Calculated properties

formula & space group & case & theory & remark & C$_Q$(⁹¹Zr) [MHz] \\
\hline
HZO & Pc, No. 7 & F$_{O}$-W$_{Hf}$ pair, polar orthorhombic phase, Hf and Zr in alternate (001) planes, charge -1, spin 1, on the O site with 2 Hf and 1 Zr at a mean 2.11 Å, about C1 symmetry, nucleus: Zr with 7 O at 2.07 to 2.34 Å and 1 W at 2.81 Å, 2.81 Å from the atom with the most spin & PBEsol on HSE06 geometries & not checked against measurements & 35.9 \\
monoclinic ZrO2 & P21/c & Al on Zr's site next to interstitial H, charge -1, spin 1/2, about C1 symmetry, nucleus: Zr with 7 O at 2.03 to 2.31 Å, 3.92 Å from the atom with the most spin & DD-PBE0 on HSE06 geometries & not checked against measurements; this charge is never the stable one & -31.8 \\